First-principles data

crystal & case & method & remark & result \\
\hline
diffusion of the Al self-interstitial along the coincidence interface of Al3Sc(111) with O-terminated α-quartz SiO2(0001) & 3:4 surface unit cells, twist angle 30°, in-plane strain in SiO$_2$ of 1.7% and 1.7% & r2SCAN meta-GGA & this method missed its lab check; an idealized interface; a lower structure may exist & E$_{seg}$ relative to the same defect in bulk Al$_3$Sc (negative = bound) -2.75 eV \\
gas-phase dissociative ionization e⁻ + Mo(NCMe) → Mo⁺ + MeCN + 2 e⁻ & NCMe: acetonitrile & ωB97M-V//ωB97X-D3(BJ) & not checked against measurements & 0 K thermochemical threshold energy 7.49 eV \\
wurtzite-type Zn$_{0.67}$Mg$_{0.33}$O containing La at 8.33% of cation sites and charge-balancing cation vacancies at 4.17% of cation sites & unstressed, disorder represented by a single Zn$_{26}$Mg$_{16}$La$_4$O$_{48}$ quasirandom cell & r²SCAN+rVV10 & not checked against measurements & electromechanical coupling coefficient k_t² 11.7 % \\
amorphous InGaZnO_x (In/Ga/Zn molar ratio 1/4/1) & O atom (bonded to 1 In and 3 Ga; to 1 In and 2 Ga without the defect; 2.75 Å from the defect) at interstitial H (charge -1; as a hydroxyl; nearest metals Ga at 2.4 Å, Ga at 2.4 Å, Ga at 2.5 Å, In at 2.7 Å and In at 2.9 Å) & r2SCAN meta-GGA & such values missed their lab check; a learned potential made the glass; metals trap two of the electrons, and in HSE06 such forms are almost never as stable as charge +1; includes a lasting rearrangement of the glass & ¹⁷O C_Q 3.08 MHz; asymmetry parameter η of the electric field gradient tensor 0.33 \\